Calculations on La2YScO6 (P21/c) (+1.6% biaxial strain in the (001) plane) with PBEsol yield a calculated band-gap energy of 4.06 eV.